[DFT-PBEsol] triclinic Li4O5W (P-1), Co incorporated on the Li sublattice (Co_{Li}) (site 2 of 5), 1 in 16: substitutional energy = 3.81 eV
[hybrid DFT (HSE06)] TlCuS (P4/nmm), N substituting for S, 1 in 8 (remark: doubtful: it includes the strain energy of another functional's geometry): substitutional energy = 4.05 eV
[hybrid DFT (HSE06)] trigonal Nb5Ta4 (P-3m1), Hf incorporated on the Ta sublattice (Hf_{Ta}) (next to 8 Nb), 1 in 16 (remark: doubtful: it includes the strain energy of another functional's geometry): substitutional energy = 0.49 eV
[DFT (r2SCAN)] rhombohedral Ga6Ge5 (R-3c), Pb incorporated on the Ga sublattice (Pb_{Ga}), 1 in 36 (remark: doubtful): substitutional energy = 1.13 eV
[MACE-MPA-0 (machine-learned potential)] cubic Ir7Si6Ti4 (Im-3m), Nb incorporated on the Ti sublattice (Nb_{Ti}), 1 in 8: substitutional energy = 1.00 eV
[PET-OMat-S (machine-learned potential)] monoclinic In4PdSr (P2_1/m), Ca incorporated on the Sr sublattice (Ca_{Sr}), 1 in 4: substitutional energy = 0.17 eV
[hybrid DFT (HSE06)] monoclinic AgHg2InS4 (Cm), Sb incorporated on the Hg sublattice (Sb_{Hg}) (site 1 of 2), 1 in 8: substitutional energy = 1.37 eV
[DFT (r2SCAN)] cubic Mn4MoTi (F-43m), Ag incorporated on the Ti sublattice (Ag_{Ti}), 1 in 4: substitutional energy = 1.91 eV
[hybrid DFT (HSE06)] InAl3As3Sb (Pm), Be substituting for Al (next to 4 As), 1 in 12 (remark: doubtful: it includes the strain energy of another functional's geometry): substitutional energy = 1.51 eV
[DFT (r2SCAN)] Li2CoSnS4 (Pc), Zn substituting for Li (site 2 of 2), 1 in 8: substitutional energy = 1.56 eV
[DFT (r2SCAN)] trirutile nickel tantalate, Ca incorporated on the Ta sublattice (Ca_{Ta}), 1 in 8 (remark: doubtful): substitutional energy = 5.98 eV
[DFT-PBEsol] TiMoNi4Si9 (Cm), Cu substituting for Ni (site 4 of 4), 1 in 12: substitutional energy = 1.78 eV
[SevenNet-l3i5 (machine-learned potential)] chalcopyrite ZnGeAs2 (I-42d), Ag substituting for Ge, 1 in 8: substitutional energy = 1.68 eV
[DFT (r2SCAN)] orthorhombic calcium difluoride, Ce incorporated on the Ca sublattice (Ce_{Ca}), 1 in 8 (remark: doubtful: it includes the strain energy of another functional's geometry): substitutional energy = 2.14 eV
[DFT-PBEsol] tetragonal barium zirconium oxide (I4/mcm), Co incorporated on the Zr sublattice (Co_{Zr}), 1 in 6 (remark: doubtful): substitutional energy = 8.67 eV
[DFT (r2SCAN)] cubic HfIr2Zn (Fm-3m), Ga incorporated on the Zn sublattice (Ga_{Zn}), 1 in 8 (remark: doubtful): substitutional energy = -0.03 eV